DFT results

With Meep, on r2SCAN, we obtain for Na2Pd6B (Fm-3m) a wire-grid polarizer extinction ratio at 365 nm of 18.8 dB and a transmission of the wire grid at 365 nm of 63 %. With r2SCAN+rVV10, we obtain for Ca₂CuZn₂P₃ (P6₃/mmc) a bulk modulus K of 79 GPa. With r²SCAN, we obtain for Hf₄BN₃ (Pm3̄m) a volume of 12 Å^3/atom. With r²SCAN, we obtain for MnNiP (Pnma) a ρ of 6.72 g/cm3, an energy relative to competing phases of -60 meV atom⁻¹, an atomization energy per atom of 4.40 eV atom⁻¹ and a DOS(EF) of 0.42 per eV per atom.